Simulation summary

## La<sub>16</sub>Pd<sub>15</sub>AuSb<sub>32</sub>(001) (space group I-42m)
r²SCAN+rVV10 results
specific surface energy: 1.05 J m-2